Computed values

r2SCAN gives the boron-manganese pair (B_{Ga}–Mn_{Ga}) in hexagonal gallium(III) nitride (charge +1, C1 symmetry, local vibrational mode: the 8th highest of 10, in a phonon gap) (remark: its lab check passed, but had no case like this) a harmonic frequency of 469 cm^-1 and a harmonic vibrational frequency with the defect's ¹¹B replaced by ¹⁰B of 473 cm^-1.